{"compound": "monoclinic O12Ta3TlY2", "space_group": "No. 13", "system": "partner: Ag(111)", "method": "r²SCAN", "W_adh with Ag(111) (DFT, r²SCAN) [J/m2]": 0.94, "wetting ratio Wad/2γ with Ag(111) (r²SCAN)": 0.52, "r²SCAN-calculated excess energy per unit area of the interface with Ag(111) [J/m2]": 0.47}